Calculated properties

According to PBEsol on HSE06 geometries, Ge on Si's site next to interstitial H in diamond cubic Si (Fd-3m) (charge 0, spin 1/2, about C3v symmetry, nucleus: Si with 1 H at 1.58 Å and 3 Si at 2.32 Å, 3.29 Å from the atom with the most spin) (remark: this charge is never the stable one; probably depends on the cell's size) has a local spin population from Voronoi analysis of 0.098 electrons.